r²SCAN-D4//ωB97X-D3(BJ) predicts that the gas-phase dissociative electron attachment e⁻ + ZnEt(OtBu) → ZnEt⁻ + OtBu (remark: not checked against measurements) has a thermodynamic threshold (T = 0 K) of 2.94 eV.
r2SCAN meta-GGA predicts that a Zn atom (bonded to 4 O; 3.31 Å from the defect) at an O vacancy holding one H (charge +1; as H on metal; the missing O was bonded to 1 In and 2 Ga; nearest metals Ga at 1.9 Å, Ga at 2.1 Å, In at 2.3 Å, Zn at 2.8 Å and Zn at 3.1 Å) in amorphous InGaZnO4 (remark: not checked against measurements; a learned potential made the glass; includes a lasting rearrangement of the glass; without the cell's charged background, about 0.2 eV higher per unit of positive charge; with the core hole its sign may differ) has an initial-state Zn 1s core-level binding energy shift relative to the Zn average in the defect-free film of 0.18 eV and a ΔEB(Zn 1s, initial state) with respect to the same site in the defect-free cell of 0.09 eV.
r2SCAN meta-GGA predicts that polar orthorhombic (Pca21) Hf0.5Zr0.5O2 with La on 12.5% of the cation sites, Si on 6.25% of the cation sites and compensating vacancies on 3.12% of the O sites (stress-free, one quasi-random Hf13Zr13La4Si2O62 cell) (remark: not checked against measurements) has a calculated band-gap energy (counting any defect levels) of 4.2 eV.
ωB97X-V gives gaseous Ru(Me-amd)(SiH3)(CO)2 (Me-amd: N,N'-dimethylacetamidinate) a total dipole moment of 4.24 D.
r²SCAN-D4//ωB97X-D3(BJ) predicts that the gas-phase EI fragmentation InCl2(AsH3) + e⁻ → [InCl(AsH3)]⁺ + Cl + 2e⁻ (remark: not checked against measurements) has a thermodynamic threshold (T = 0 K) of 10.47 eV.
r²SCAN+rVV10 gives layered hexagonal (held flat) AlN with Er on 16.7% of the cation sites (stress-free, one quasi-random Al40Er8N48 cell) an average Bader charge per Al atom of 2.51 e, an average Bader charge per Er atom of 1.89 e and an average Bader charge per N atom of -2.41 e.
transition-state theory on r²SCAN+rVV10 gives the etch step (*O)SiF3 + H2(g) → *OH + SiHF3(g) (H2 breaking the last Si-O back bond; once the site has reacted with 1 HF) on low-quartz SiO2 (0001) surface covered with geminal silanols at 9.7 OH groups per nm² (1.44 nm² cell) (remark: this method missed its lab check on barriers) a log10 of the forward rate per vacant site (s⁻¹) from the gas at a reactant partial pressure of 1 Torr and 25 °C of -33.4, a log10 of the forward rate per vacant site (s⁻¹) from the gas at a reactant partial pressure of 1 Torr and 250 °C of -17.8 and a log10 of the forward rate per vacant site (s⁻¹) from the gas at a reactant partial pressure of 1 Torr and 600 °C of -9.6.
HSE06-D3(BJ)//r²SCAN+rVV10 gives the reaction BH3(g) → BH2* + H* (dissociative adsorption) at the two atoms of one dimer (bare Ge and bare Ge) on clean Si0.75Ge0.25(001)-2×1, strained to the lattice of Si (−1.0%) (2.36 nm² cell) (remark: r2SCAN+rVV10 missed its lab check on barriers; one random arrangement of the alloy) an Ea (relative to the adsorbed state) of 0.13 eV, an apparent activation energy (TS relative to the separated reactants) of -1.36 eV and an activation energy of the reverse reaction of 0.06 eV.
DFT (PBEsol) predicts that diffusion of cobalt-site zinc via cobalt vacancies in fluorite-type cobalt disilicide (path: the lowest for long-range travel) (remark: not checked against measurements) has a minimum eigenvalue of ΔPij = Pij(saddle) − ⟨Pij(ground state)⟩, averaged over orientations, P being the elastic dipole tensor (positive for expansion) of 4.1 eV, an intermediate principal value of the saddle-point elastic dipole tensor relative to the orientation-averaged ground state (positive = expansive) of 7.2 eV and a ΔP_max, largest principal elastic dipole of the transition state after subtracting the orientation-averaged ground-state dipole (positive for dilatation of the crystal) of 11.2 eV.
r²SCAN+rVV10 predicts that (Mg, Ta)-codoped w-AlN with Mg on 25% and Ta on 12.5% of cation sites ((0001) film at -1% biaxial strain, one quasi-random Al30Mg12Ta6N48 cell, uniform polarization reversal through the layered hexagonal structure) has a saddle-point volume per cation site of 19.85 Å^3, a c/a ratio at the transition state of 1.418 and a calculated band-gap energy (at the transition state) of 0.9 eV.
r²SCAN+rVV10//rev-vdW-DF2 gives the reaction SiIN(C(CH3)(NCH3))(CH3)* → SiN(C(CH3)(NCH3))(CH3)* + I* on Sc/Si-terminated ScSi(010) (axes c < a < b) (remark: not checked against measurements; the program warned about an electronic state) a reaction energy at infinite separation of the adsorbed species of -1.42 eV.
r²SCAN+rVV10 predicts that vacancy-compensated La-doped Pca2₁ Hf0.5Zr0.5O2, La on 6.25% of cation sites and vacancies on 1.56% of O sites ((001) film at 0% biaxial strain, one quasi-random Hf15Zr15La2O63 cell, single domain, axis 1 the long one and 3 along the polarization as counted from fluorite) (remark: not checked against measurements) has an effective d33 of a film clamped by its substrate, along the film normal of -4.35 pm/V.